{"formula": "Ti3ReSe8", "sg": "P-3m1", "xc": "r²SCAN+rVV10", "enthalpy of formation [eV atom⁻¹]": -0.99}
{"formula": "Gd3In3Si", "sg": "Imm2", "xc": "PET-OMat-S (machine-learned potential)", "enthalpy of formation [eV atom⁻¹]": -0.46}
{"formula": "Sc5PdSi4", "sg": "P4/mmm, #123", "xc": "vdW-DF2", "remark": "doubtful: the cell's symmetry or starting geometry may have kept it from a lower structure", "enthalpy of formation [eV atom⁻¹]": -0.40}
{"formula": "In3BP3As", "sg": "P3m1", "xc": "HSE06 hybrid DFT", "remark": "doubtful: it includes the strain energy of another functional's geometry", "enthalpy of formation [eV atom⁻¹]": 0.02}
{"formula": "VMo3B4", "sg": "Cmc21, #36", "case": "Cmc21 ordered phase, 50% dissimilar pairs", "xc": "r2SCAN meta-GGA", "enthalpy of formation [eV atom⁻¹]": -0.60}
{"formula": "ZrPd5Ga", "sg": "P4/mmm, #123", "xc": "AM05", "remark": "doubtful: it includes the strain energy of another functional's geometry", "enthalpy of formation [eV atom⁻¹]": -0.73}
{"formula": "SrIn2CdCl6", "sg": "R3, #146", "xc": "DFT-LDA", "remark": "doubtful: it relaxed to a cell whose proportions differ from the given one's by over 8%", "enthalpy of formation [eV atom⁻¹]": -1.58}
{"formula": "Na3Ag3As2", "sg": "R-3m, #166", "xc": "SCAN", "remark": "doubtful: it includes the strain energy of another functional's geometry", "enthalpy of formation [eV atom⁻¹]": -0.35}
{"formula": "TaHf7N4", "sg": "P3m1", "xc": "MACE-MPA-0 (machine-learned potential)", "enthalpy of formation [eV atom⁻¹]": -1.24}
{"formula": "Ta2TiWCo8", "sg": "P-4m2, #115", "xc": "r2SCAN meta-GGA", "enthalpy of formation [eV atom⁻¹]": -0.10}
{"formula": "Ge6H22N2O6P2", "sg": "P21/c, #14", "xc": "r²SCAN+D3(BJ)", "enthalpy of formation [eV atom⁻¹]": -0.51}
{"formula": "Fe7GaAl4", "sg": "P-3m1, #164", "xc": "r2SCAN meta-GGA", "enthalpy of formation [eV atom⁻¹]": -0.17}
{"formula": "Au5Al2", "sg": "C2/c", "xc": "DFT-LDA", "remark": "doubtful: it includes the strain energy of another functional's geometry", "enthalpy of formation [eV atom⁻¹]": -0.30}
{"formula": "HfTa2C", "sg": "Cmmm", "xc": "DFT-LDA", "remark": "doubtful: it includes the strain energy of another functional's geometry", "enthalpy of formation [eV atom⁻¹]": -0.43}
{"formula": "Ti6RhPd", "sg": "Pm-3", "xc": "GGA-PBEsol", "enthalpy of formation [eV atom⁻¹]": -0.40}
{"formula": "LaOs2Cd2C", "sg": "P4/mmm", "xc": "OFR2", "enthalpy of formation [eV atom⁻¹]": 0.07}
{"formula": "Al2SbAs", "sg": "R-3m", "xc": "GGA-PBEsol", "enthalpy of formation [eV atom⁻¹]": -0.03}
{"formula": "KYHfTiO6", "sg": "F-43m", "xc": "r2SCAN meta-GGA", "enthalpy of formation [eV atom⁻¹]": -3.23}
{"formula": "Ni8AuAgSn2", "sg": "P3m1, #156", "xc": "MACE-MPA-0 (machine-learned potential)", "enthalpy of formation [eV atom⁻¹]": 0.01}
{"formula": "Pt3Se2", "sg": "R32", "xc": "HSE06 hybrid DFT", "enthalpy of formation [eV atom⁻¹]": -0.18}
{"formula": "Fe5CoPt4", "sg": "Cmmm, #65", "xc": "GGA-PBEsol", "enthalpy of formation [eV atom⁻¹]": -0.16}
{"formula": "Pt8Ni", "sg": "I4/mmm, #139", "xc": "GGA-PBEsol", "enthalpy of formation [eV atom⁻¹]": -0.02}
{"formula": "Mg6SnSSe6", "sg": "R3m, #160", "xc": "SevenNet-0 (machine-learned potential)", "enthalpy of formation [eV atom⁻¹]": -1.11}
{"formula": "TaNb5N6", "sg": "R3, #146", "xc": "PET-OMat-S (machine-learned potential)", "enthalpy of formation [eV atom⁻¹]": -0.73}
{"formula": "Pd2AlSi", "sg": "P21/c, #14", "xc": "HSE06 hybrid DFT", "enthalpy of formation [eV atom⁻¹]": -0.83}
{"formula": "Sc6MnZnN2", "sg": "R32, #155", "xc": "MS-PBEl", "remark": "doubtful: it includes the strain energy of another functional's geometry", "enthalpy of formation [eV atom⁻¹]": -0.83}
{"formula": "indium phosphide", "sg": "Pm-3m, #221", "xc": "PET-MAD-S 1.6 (machine-learned potential)", "enthalpy of formation [eV atom⁻¹]": 0.38, "measured": "InP (F-43m): formation enthalpy -88.7 kJ/mol (298 K)"}
{"formula": "Ir2CoNiSi2", "sg": "P3m1, #156", "xc": "r2SCAN meta-GGA", "enthalpy of formation [eV atom⁻¹]": -0.38}
{"formula": "HfPtSSe3", "sg": "Pm, #6", "xc": "r²SCAN+D3(BJ)", "enthalpy of formation [eV atom⁻¹]": -0.97}
{"formula": "Zn2Cd3SeTe4", "sg": "Cm", "xc": "r2SCAN meta-GGA", "enthalpy of formation [eV atom⁻¹]": -0.60}
{"formula": "Sc2MoS", "sg": "R-3m, #166", "xc": "SevenNet-l3i5 (machine-learned potential)", "enthalpy of formation [eV atom⁻¹]": -0.52}
{"formula": "trirutile manganese antimonate", "xc": "r2SCAN meta-GGA", "remark": "not the ground state", "enthalpy of formation [eV atom⁻¹]": -1.75}